Computed values

Crystal, Space group, System, observed, Method, Remark, Result
cubic BaF2, -, -, band gap 10.6 eV, HSE06@PBE, -, calculated energy band gap 8.89 eV
MgZnO2, P3m1, "+4.5% uniaxial strain along [0001], other dimensions held", -, PBEsol+D3, doubtful, harmonic average of the effective mass of holes over crystal directions 0.740 m₀
intermetallic Hf2Pd, "I4/mmm, #139", (001) in-plane biaxial strain of +1%, -, r²SCAN, without LO-TO splitting, top zone-centre optical mode 174 cm-1
villiaumite (NaF), -, -1% axial strain in the [110] direction, -, PET-OMat-S+D3(BJ) (machine-learned potential), -, E_strained − E_unstrained 0.305 meV/atom; uniaxial stress σ (positive in tension) -0.786 GPa